## CsNiPaS3 in P21/m
r2SCAN+rVV10 results
N(EF) with SOC: 0.50 per eV per atom

## PdRbTeO6 in P312, No. 149
r2SCAN results
N(EF) with SOC: 0.31 per eV per atom